Simulation summary

| formula | case | method | remark | result |
|---|---|---|---|---|
| one Cl atom on free-standing pristine hexagonal bilayer SiO2 | where it lands | RPBE-D3(0) on r2SCAN+rVV10 geometries | - | total spin magnetic moment 1 μ_B |
| V_O with H and F added, near the amorphous Al₂O₃/amorphous InGaZn₄O₇ interface | 0.2 Å into the amorphous Al2O3 from interface 1 | HSE06 | one site in one model | spin-only total magnetic moment of the supercell, charge state +2 0.00 μ_B |
| O_N in free-standing monolayer h-BN | - | HSE06 | such sites, shapes and spins missed their lab check | total spin magnetisation (q = -1) 0.0 μ_B; shortest O–B bond length, charge state -1 1.48 angstrom; net atomic charge of O from Bader analysis, charge state -1 -1.94 e |
| C substitutional at the S site of freestanding single-layer 1T-PtS₂ | - | HSE06 | such sites, shapes and spins missed their lab check | total spin magnetisation (q = -1) 1 μ_B; shortest C–Pt bond length, charge state -1 2.07 angstrom; net atomic charge of C from Bader analysis, charge state -1 -0.31 e |
| V_O near the a-HfO₂/a-InGa₃Zn₂O₈ interface | 5.0 Å into the amorphous InGa3Zn2O8 from interface 2, at a site bonded to 2 Ga + 1 In | HSE06 | one site in one model | spin-only total magnetic moment of the supercell, charge state +2 0.00 μ_B; minimum Ga–Ga distance across the vacancy (q = +2) 3.38 angstrom |
| an O vacancy near the interface of amorphous HfO2 on amorphous InGaZnO4 | 6.4 Å into the amorphous InGaZnO4 from interface 1, at a site bonded to 1 Ga + 2 In + 1 Zn | HSE06 | one site in one model | spin-only total magnetic moment of the supercell, charge state 0 0.00 μ_B; shortest Ga-Zn internuclear distance across the vacancy with the defect in charge state 0 2.71 angstrom |
| a Si dangling bond (backed by two Ge and one O) near the interface of HfO2/SiO2 on Si0.75Ge0.25(001) strained to Si | 0.4 Å into the Si0.75Ge0.25 from interface 4, the lower (001) face of Si0.75Ge0.25 against SiO2 | HSE06 | one site in one model | spin-only total magnetic moment of the supercell, charge state 0 1 μ_B; Si–O bond length, the shortest bond of the Si atom, in charge state 0 1.636 angstrom; IAO partial charge on Si (charge state 0) 0.57 e; peak single-atom spin from Hirshfeld population analysis, on Si, in the 0 charge state 0.58 μ_B |
| interstitial H near the interface of SiO2 on Si0.5Ge0.5(001) strained to Si | 8.4 Å into the Si0.5Ge0.5 from interface 1, bonded to 1 Ge + 1 Si at charge +1, bonded to 1 Si at charge -1 | HSE06 | one site in one model | spin-only total magnetic moment of the supercell, charge state -1 0.00 μ_B; H–Si bond length, the shortest bond of the H atom, in charge state -1 1.617 angstrom; IAO partial charge on H (charge state -1) -0.21 e |